Simulation summary

According to PET-OMat-S (machine-learned potential), Ti4ZnAlN2 in P-6m2 has a Hill-averaged shear modulus GH of 90.65 GPa, a Young's modulus E in the Hill approximation of 221.7 GPa, a C11 of 256.6 GPa, a C12 of 64.13 GPa, a C13 of 77.96 GPa and a C33 of 247.6 GPa.
According to r²SCAN, Zr5Zn in P-62m (under +2.25% shear between [1-100] and [11-20]) has an electronic density of states near the Fermi level (within about 0.2 eV) of 0.849 states/eV per atom, an E(ε) − E(0) of 1.640 meV per atom and a shear stress of 1.057 GPa.
At the r²SCAN level, Na3H2F in I4/mmm shows an orientationally averaged electronic relative permittivity εr,∞ of 2.443, a directionally averaged long-wavelength refractive index of 1.563 and an optical anisotropy Δn (ne − no) of -0.026.
At the LDA+SOC level, SnTi2O in Cmmm shows an electronic density of states near the Fermi level (within about 0.2 eV) of 0.409 states/eV per atom and an average Fermi velocity of 3.548 10⁵ m/s.